| Crystal | Case | Theory | Remark | Result |
|---|---|---|---|---|
| Cl as an interstitial at the interface of ZrSi2(010) on Si(001) | 1.69×10¹⁴ per cm² | HSE06 hybrid DFT | another sort of site lies lower; a lone dopant may differ; an idealized interface; the same calculation in r2SCAN failed its lab check | n-type SBH modulation by the interfacial dopant, relative to the undoped contact 0.13 eV |
| LaSn<sub>3</sub>(100)/GeS(001) interface | - | r2SCAN+rVV10 with HSE06 band edges | this method failed a lab check: a barrier's change between two metals on one substrate | n-type Schottky barrier 0.80 eV; p-type Schottky barrier 0.89 eV |
| I4/mmm WSi2(001) on Fm-3m Cs2PtCl6(100) | - | r2SCAN+rVV10 with HSE06 band edges | this method failed a lab check: a barrier's change between two metals on one substrate | n-type Schottky barrier 1.40 eV; p-type Schottky barrier 1.76 eV |
| Pd<sub>4</sub>S(100)/AlGa<sub>3</sub>N<sub>4</sub>(010) [wurtzite (11-20)] interface | - | r2SCAN+rVV10 with HSE06 band edges | this method failed a lab check: a barrier's change between two metals on one substrate | n-type Schottky barrier 2.13 eV; p-type Schottky barrier 1.60 eV |
| amorphous Si0.8Hf0.2O1.71N0.19 on 4H-SiC | - | r2SCAN meta-GGA | a learned potential made the glass | insulator density 3.435 g/cc; optical permittivity of the dielectric 2.557 |
| HgCdTe<sub>2</sub>(001) [zincblende (100)]/InSb(100) stack | - | r2SCAN+rVV10 | not checked against measurements | ΔE<sub>v</sub> (HgCdTe<sub>2</sub> relative to InSb) -0.15 eV; ΔE<sub>c</sub> (HgCdTe<sub>2</sub> relative to InSb) 0.01 eV |
| film of Zr<sub>3</sub>GeO<sub>8</sub>(103) on hexagonal Co(10-11) | - | r2SCAN+rVV10 | this method missed its lab check | high-frequency relative permittivity ε<sub>∞</sub> of the film normal to the interface 4.68 |
| Be in Ta at 650 K | - | r2SCAN meta-GGA | - | Gibbs energy of GB segregation -2.905 eV; E<sub>seg</sub> at the most stable site -2.729 eV; change in crystal volume due to one solute atom -6.760 Å³ |